First-principles data

crystal & space group & case & method & remark & result & expt. \\
\hline
rhombohedral Pb$_2$Si$_3$C$_3$Sn$_2$ & R3m & - & GGA-PBEsol & - & cell volume per atom 19 Å3/atom & - \\
cubic LiMgPtSn & F$\bar{4}$3m & - & GGA-PBEsol & doubtful & Fermi-surface average of v$_F$ 9.787 10⁵ m/s & - \\
tetragonal Rb$_4$KNaAu$_2$O$_2$ & P4/mmm & -4.5% biaxial strain parallel to (001), zero out-of-plane strain & GGA-PBEsol & - & average nearest-neighbor distance 2.700 Å; shortest K nearest-neighbour distance 2.584 Å; longest K–neighbour distance in the first coordination sphere 2.584 Å & - \\
β-manganese dioxide & P4$_2$/mnm & biaxially strained by -0.5% in the (001) plane & GGA-PBEsol & - & a 4.354 Å; lattice constant c 2.842 Å; crystal density 5.359 g/cm3; average nearest-neighbor distance 1.866 Å; shortest Mn nearest-neighbour distance 1.866 Å; longest Mn–neighbour distance in the first coordination sphere 1.869 Å & unstrained MnO2 (pyrolusite, P42/mnm): a = 4.4, c = 2.87 Å; unstrained MnO2 (β, polianite, P42/mnm): density = 5.2 g/cm³ (well-formed crystals) \\
Cu3PTe4 & I-42m & +2% biaxial strain in the (100) plane & GGA-PBEsol & - & N(E) within ~0.2 eV of E$_F$ 0.239 states/eV per atom; strain energy 3.952 meV/atom; average in-plane normal stress (+ tensile, − compressive) 1.292 GPa & - \\
tetragonal BaSr$_2$Zr$_3$O$_9$ & P4/mmm & - & GGA-PBE & - & computed band gap E$_g$ 3.3 eV & - \\
NbHfO₄ & P4̄m2 & uniaxially strained by -3% along [100] & WC & - & computed band gap E$_g$ 0.0 eV & - \\
monoclinic ScGa$_4$Al$_3$N$_8$ & Pm & -3% uniaxial strain parallel to [100] & PET-OMat-S (machine-learned potential) & - & strain energy 8.428 meV/atom; uniaxial stress (+ tensile, − compressive) -7.636 GPa & - \\